{"compound": "Ba6Se3TeS2", "space_group": "C2/m, no. 12", "system": "-3% (001) biaxial strain", "method": "PET-OMat-S (machine-learned potential)", "E_strain [meV/atom]": 16.39, "average of the two in-plane principal stresses (tension taken as positive) [GPa]": -2.452}
{"compound": "Zn2Ni3CdMg2", "space_group": "Immm, no. 71", "system": "cell parameters taken from Mg2CdPd3Zn2", "method": "GGA-PBEsol", "remark": "without LO-TO splitting", "highest optical phonon frequency at Γ [cm-1]": 263}
{"compound": "CdAg2SiSe4", "space_group": "Pmn21, no. 31", "method": "PET-OMat-S (machine-learned potential)", "heat of formation [eV atom⁻¹]": -0.37}
{"compound": "TaLaN2Se", "space_group": "P4mm, no. 99", "method": "HSE", "calculated min. direct gap [eV]": 1.467}
{"compound": "ThCdLi2Te4", "space_group": "P2/m, no. 10", "method": "r²SCAN", "volume per atom [A^3/atom]": 29.4}
{"compound": "WSc6O12", "space_group": "R-3, no. 148", "method": "TPSSh", "calculated min. direct gap [eV]": 4.404}
{"compound": "SnPb2GeP4", "space_group": "I-4, no. 82", "system": "cell parameters taken from Cd2SnGeP4", "method": "mBEEF", "density of electronic states g(E) within roughly 0.2 eV on either side of the Fermi level [states/eV per atom]": 0.223}
{"compound": "GaIn3AsPSb2", "space_group": "Cm, no. 8", "method": "r2SCAN+SOC", "heat of formation [eV atom⁻¹]": -0.29}
{"compound": "NbHf3CN3", "space_group": "P3m1, no. 156", "method": "GGA-PBEsol", "bulk modulus K [GPa]": 279}
{"compound": "Ag2CuPS4", "space_group": "I-4", "method": "PET-OMAD-S (machine-learned potential)", "C44 [GPa]": 23.20, "Hill-averaged Poisson ratio": 0.382, "polycrystalline P-wave velocity [km s⁻¹]": 4.551, "isotropic aggregate VS [km s⁻¹]": 1.989, "Debye characteristic temperature from elastic data [K]": 249.6}
{"compound": "α-GaN", "method": "r²SCAN", "a-axis lattice constant [Å]": 3.189, "c [Å]": 5.194, "ρ_calc [g cm⁻³]": 6.080, "mean nearest-neighbor separation [Å]": 1.949, "average nearest-neighbor distance around Ga (CN = 4) [Å]": 1.951, "experiment": "a = 3.189, c = 5.184 Å (α), density 6.1 g/cm³ (wurtzite, 300 K)"}
{"compound": "PtIrScAg", "space_group": "F-43m, no. 216", "method": "PET-MAD-S 1.6 (machine-learned potential)", "heat of formation [eV atom⁻¹]": -0.50}